DFT results

According to WC, TaLiTe2 [P63/mmc] has a ΔHf of -0.57 eV per atom.

According to HLE17, Sc4AsSe3 [Cmmm] (-1.5% [010] uniaxial strain) has an electronic density of states near the Fermi level (within about 0.2 eV) of 0.627 states/eV per atom.